amorphous phase of InGaZnO4 (270 K/ps quench), Zn atom (bonded to 4 O at 1.87 to 2.10 Å), defect-free, melt-quenched sample 3
functional: r2SCAN meta-GGA
remark: such values missed their lab check; a learned potential made the glass
⁶⁷Zn C_Q: 22.6 MHz
electric field gradient asymmetry parameter: 0.38